DFT results

Crystal  System  Method  Remark  Valence-band offset ΔEv (ZrSe2 minus polar layer) [eV]  Vacuum-aligned VBM of ZrSe2 (vacuum taken below the polar layer) [eV]  ΔEC (ZrSe2 − polar layer) [eV]  Conduction band minimum of ZrSe2 relative to the vacuum level below the polar layer [eV]
2D heterojunction of monolayer ZrSe2 and polar α-In2Se3-structured monolayer Al2Se3  1×1 stacked on 1×1, lattice mismatch accommodated by straining the polar layer, polarized away from ZrSe2 with its sixfold-coordinated side in contact  r2SCAN+rVV10  not checked against measurements  1.005  -4.048  -0.291  -3.228